DFT (r2SCAN) predicts that a neutral Y vacancy in γ-Y2Si2O7 (space group P21/c) (Y-rich) has an unrelaxed formation energy E_f of 17.00 eV and a ΔM_tot of 3 μB.
DFT (r2SCAN) predicts that the point defect V(P)⁰ in SrNi₂P₂ (space group I4/mmm) (P-rich chemical potentials) has an unrelaxed formation energy E_f of 2.47 eV and a ΔM_tot of 0.0 μB.
hybrid DFT (HSE06) gives EuBi₂O₄I(102) surface (space group P4/mmm) (O termination above O and EuBi₂I, from the bulk band edges) an electron affinity (EA) of 4.0 eV.
r²SCAN with HSE06 band edges gives the point defect V(Ag) in kesterite Ag₂ZnSiSe₄ (2c site (0, 0.5, 0.25)) a (0/-) acceptor level above the valence band of 0.09 eV and a (0/-) acceptor level below the conduction band of 1.88 eV.
r²SCAN+rVV10 with HSE06 band edges predicts that the point defect V(Tb) in BaTb₂S₄ (space group Pnma) (4c site (0.07, 0.25, 0.39)) (remark: further charges may be stable; 4f levels left out) has a (2-/3-) triple acceptor level above the valence band of 1.33 eV and a (2-/3-) triple acceptor level below the conduction band of 1.24 eV.
r²SCAN with HSE06 band edges gives Mg on Al's site in ZnAlPSe (space group R3m) (remark: further charges may be stable) a number of unpaired electrons per defect of charge 0 of 1 and a number of unpaired electrons per defect of charge -1 of 0.00.
hybrid DFT (HSE06) predicts that a random solid solution of GaP₁₋ₓAsₓ (x = 0.75) (space group P6₃mc) has an energy of the lowest conduction band near the k-point (0.45, 0, 0.33) above the valence-band top of 1.84 eV.
DFT (r2SCAN) predicts that β-strontium cyanamide(011̄2) surface (N termination above SrC, from the bulk band edges) has an IP of 4.7 eV.
hybrid DFT (HSE06) predicts that a random solid solution of CdₓZn₁₋ₓGeP₂ (x = 0.125) (space group I4̄2d) has a calculated band-gap energy of 1.9 eV.
r²SCAN+U gives MnSnF₄(11̄0) surface (space group P1̄) (half a plane of Sn₂F₂ termination above F) an outward displacement of the outermost Sn atoms relative to the slab centre of -0.08 Å and an outward displacement of the outermost F atoms relative to the slab centre of 0.01 Å.
DFT (r2SCAN) predicts that the Mg(Al)-Ga(Al) associate in wurtzite aluminum nitride has a binding energy (Ga(Al)⁰ + Mg(Al)⁰ ⇌ (Ga(Al)-Mg(Al))⁰, positive = bound) of 0.02 eV and a binding energy (Ga(Al)⁰ + Mg(Al)⁻ ⇌ (Ga(Al)-Mg(Al))⁻, positive = bound) of -0.02 eV.
hybrid DFT (HSE06) predicts that gamma-tellurium dioxide(001) surface (space group P2₁2₁2₁) (O termination above Te, from the bulk band edges) has an electron affinity (EA) of 3.5 eV.